HSE06 gives CsMgBe3F9 (space group P-6c2) a calculated Eg^dir of 9.58 eV.
r2SCAN gives LuOsPd (space group Imma) an average volume per atom of 17.6 Å³/atom.
r2SCAN+U predicts that CaFeRuO4 (space group Pmmn) has a theoretical density of 5.08 g/cm3.
r2SCAN predicts that BaO (space group P4/nmm) has an average volume per atom of 20.5 Å³/atom.
derived from diffusion Monte Carlo on cohesion (with LDA's fixed nodes) and from the RPA on formation and cohesion (on r2SCAN's orbitals) gives rhombohedral BS a RPA underestimation of the cohesive energy of 0.30 eV per atom.
r2SCAN+rVV10 gives AgCu2AsO4 (space group P1) a net magnetic moment μ of 0.01 μB per atom.
r2SCAN+U+rVV10 predicts that Bi2Ni2O5 (space group P-1) has a largest local moment of 1.66 μ_B, a saturation magnetization of 0.00 T and an energy advantage of parallel spin alignment over the best alternative arrangement of -9 meV per magnetic atom.
HSE06 predicts that Sr4Y4Mn2Fe3Zr3O24 (space group Cc) has a net magnetic moment μ of 0.00 μB per atom.
r2SCAN+U predicts that Mn2WO6 (space group Cm) has a calculated band gap of 0.86 eV.
r2SCAN+rVV10 gives Ba3BiP (space group Pnma) a heat of formation of -1.22 eV per atom.
r2SCAN+rVV10 gives MoSbS4 (space group P6_3/mmc) a theoretical density of 4.65 g/cm3, a decomposition energy (negative if stable) of 212 meV per atom, an atomization energy per atom of 3.93 eV per atom and a total density of states (TDOS) at EF of 0.20 per eV per atom.
r2SCAN predicts that Cr5B4 (space group Immm) has an average volume per atom of 8.7 Å³/atom.
r2SCAN gives BeCN2 (space group Cmc2_1) an average volume per atom of 6.7 Å³/atom.
r2SCAN predicts that Heusler Cu2ZrAl (space group Fm-3m) has a heat of formation of -0.39 eV per atom.
r2SCANh gives pyrochlore Lu2V2O7 (space group Fd-3m) an electronic band gap (r2SCANh hybrid meta-GGA) of 1.28 eV and a difference between the direct and fundamental band gaps (r2SCANh) of 0.33 eV.
r2SCAN+rVV10 predicts that AsTeCl (space group F-43m) (remark: with spin-orbit coupling) has a decomposition energy (negative if stable) of 72 meV per atom.
r2SCAN+rVV10 gives Hf2PS2 (space group P63/mmc) a net magnetic moment μ of 0.00 μB per atom.
r2SCAN predicts that Co2Hf2NbN5 (space group C2/m) has an average volume per atom of 10.9 Å³/atom.
r2SCAN gives Ba4CaGe (space group P21/m) a heat of formation of -0.36 eV per atom.
r2SCAN+U gives the double perovskite Sr2CrOsO6(0001) surface (space group R-3) a surface formation energy of 1.68 J m⁻².
r2SCAN gives the MoCr2Al8(31-2) surface (space group C2/m) a work function of 4.38 eV.
r2SCAN predicts that W4Si3 (space group P4/nmm) has a net magnetic moment μ of 0.00 μB per atom.
r2SCAN gives Cs4NaInSn3 (space group Cc) a heat of formation of -0.36 eV per atom.
r2SCAN gives Mn2Al (space group I4/mmm) an average volume per atom of 13.5 Å³/atom.